Computed values

Calculations on aluminium antimonide (AlSb) in P4$_{2}$/mnm with r2SCAN+rVV10 yield a ⟨q$_{Bader}$⟩(Al) of 1.80 e and a ⟨q$_{Bader}$⟩(Sb) of -1.80 e.
Calculations on TiInRbF$_{6}$ in Cm with r2SCAN+U yield a ⟨q$_{Bader}$⟩(Rb) of 0.92 e, a ⟨q$_{Bader}$⟩(In) of 0.96 e, a ⟨q$_{Bader}$⟩(Ti) of 2.57 e and a ⟨q$_{Bader}$⟩(F) of -0.74 e.